Formula  Space group  Case  Theory  V(host + one C atom) − V(host) [Å3]  Change in total cell magnetisation on addition of one carbon atom [Bohr magnetons]
manganese copper arsenide (MnCuAs)  Pnma  interstitial C  DFT-r2SCAN  14.3  0.29
Nb2O3  C2/c  interstitial C  DFT-r2SCAN  8.8  0.00